DFT results

Q: What does PBE give for RbK2AgCr2O8 (P-3m1)?
A: The Γ-point frequency of the computational cell's topmost phonon branch is 947.1 cm-1 and the mixing energy relative to K3AgCr2O8 and Rb3AgCr2O8 in the P-3m1 structure is -5.209 meV per atom.

Task: estimate the PBE result for tetragonal In4Sb2AsP (P-42m).
Answer: Γ-point frequency of the computational cell's topmost phonon branch 265.6 cm-1 and mixing energy relative to In4As3P and In4Sb3P in the P-43m structure 12.03 meV per atom

Q: What does PBE give for orthorhombic HfGeO4 (Cmmm)?
A: The Γ-point frequency of the computational cell's topmost phonon branch is 769.4 cm-1.

Task: estimate the r²SCAN result for Ba6N2AsP (Fm-3m).
Answer: Γ-point frequency of the computational cell's topmost phonon branch 376.9 cm-1